(101)-oriented alpha-cristobalite SiO2 with 4.9 Q3 Si-OH surface sites per nm², band of the Si-O stretch of OH bonded to Si (mixed with the motion of the slab's own bonds; 5 modes per cell) at the reacting site after the step O-SiMe3* + Si2Cl6 → O-Si(SiCl3)Cl2* + SiMe3Cl (earlier: SiMe3(NMe2) binds at O-H and loses NMe2 as HNMe2; SiCl3 = trichlorosilyl), slab model with a cell area of 1.6 nm² | PBEsol (remark: the product may have lower forms) | mean length of the stretching bonds 1.631 Å